First-principles data

Within transition-state theory on optB88-vdW//r2SCAN+rVV10, the reaction O-H* + WCl5 → O-WCl4* + HCl at a full inhibitor layer of acetic acid (bound by AcOH + OH* → C2H3O2* + H2O; 3.4 per nm²), less one molecule per cell, on non-crystalline SiO$_2$ with 4.1 surface OH groups per square nanometer (1.45 nm² supercell, gas pressure 10 Pa) (remark: not checked against measurements; an unconfirmed saddle; one patch of a glass that a learned potential made; the slab has a lower form; with estimated vibrations) is found to have an Arrhenius parameter E$_a$ for the rate constant from the adsorbed state at 400 °C of 1.23 eV, a log10 of the surface reaction rate constant relative to the adsorbed state, k in s⁻¹, T = 400 °C of 4.0 and a log10 of the probability of reaction per gas-surface collision at 400 °C of -4.3. Within B3LYP-D4/C-PCM with 12 explicit outer waters, aqueous [InF(OH)(H2O)4]⁺ (octahedral, singlet) is found to have a d$_{avg}$(In–F) of 2.095 Å, an average indium–hydroxide bond distance of 2.118 Å, a d$_{avg}$(In–OH₂) of 2.231 Å, a number of H-bonds donated by the solute to the outer waters of 9 and a number of hydrogen bonds accepted from outer-sphere water molecules of 4.